- 1,3-cyclohexadiene adsorbed on bare Cu(111), coverage 1.14 per nm², intact: rev-vdW-DF2 shortest adsorbate–surface C–Cu distance 2.32 Å